Within LAK on r2SCAN geometries, a Zn atom (bonded to 3 O; to 4 O without the defect; 1.77 Å from the defect) at an O vacancy holding one H (charge -1; as H on metal; the missing O was bonded to 1 In, 1 Ga and 1 Zn; nearest metals In at 1.7 Å, Zn at 1.8 Å, Ga at 2.3 Å, In at 3.7 Å and In at 4.2 Å) in low-density non-crystalline InGaZnO4 (mass density 4.75 g/cm³) (remark: such values missed their lab check; a learned potential made the glass; metals trap two of the electrons, and in HSE06 such forms are almost never as stable as charge +1) is found to have a ⁶⁷Zn quadrupolar coupling constant C_Q of -11.9 MHz.